Computed values

[WC] GeSe, two-dimensional crystal: VBM depth below vacuum = 4.4 eV
[PET-MAD-S 1.6 (machine-learned potential)] ordered SnSSe0.5Te0.5 (space group P3m1), v_Sn^{×} (next to 3 S and 3 Te), 24-atom cell, from the pure elements (remark: doubtful: it includes the strain energy of another functional's geometry): defect formation enthalpy ΔHf = 2.2 eV
[r²SCAN] AgCrTe2 (space group R3m): net magnetization = 0.8 μ_B/atom
[PBE] PdZnAl4 (space group I422), Cd_Zn, 1 in 4: unit-cell edge length a = 6.244 Å, c-axis length = 5.134 Å, average distance from the impurity site to the 10 nearest atoms = 2.753 Å, relative change in volume per atom = 2.462 %
[r2SCAN+D3(BJ)-ATM] ordered Na0.25Li0.75H (space group Pm-3m): highest Γ-point phonon frequency of the simulation cell = 1193 cm-1, NaH–LiH mixing energy (Fm-3m endmembers as reference) = 57.93 meV per atom
[PBE+D3(BJ)] ordered Mo0.75W0.25S1.25Se0.75 (space group P3m1), v_Se^{×} (site 2 of 3), 36-atom cell, from the pure elements: defect formation enthalpy ΔHf = 2.8 eV
[PBE] SnSi5C3Ge3 (space group Pm), Al_Si (site 3 of 5), 20% Al: unit-cell edge length a = 6.449 Å, lattice constant b = 3.446 Å, c-axis length = 8.861 Å, average distance from the impurity site to the 2 nearest atoms = 2.060 Å, relative change in volume per atom = 0.473 %
[PBE] Pd2Zn (space group Pnma), Pd_Zn^{×}, 24-atom cell, Pd-rich: defect formation enthalpy ΔHf = 0.2 eV
[PBE] bct C (space group I4/mmm), v_C^{×}, 32-atom cell (remark: doubtful): total spin magnetic moment of the cell = 2 μB
[r²SCAN] Hf2Ti4C3N3 (space group P1), Si_C (site 3 of 3), 1 in 6: density of electronic states g(E) within roughly 0.4 eV on either side of the Fermi level = 0.310 states/eV per atom
[SevenNet-l3i5 (machine-learned potential)] HfZrN (space group Pmn21): volume per atom = 16 Å^3/atom
[PBE] phenacite-type Ge3N4: unit-cell edge length a = 8.126 Å, c-axis length = 3.113 Å; vs measured: a = 8.028, c = 3.077 Å (β)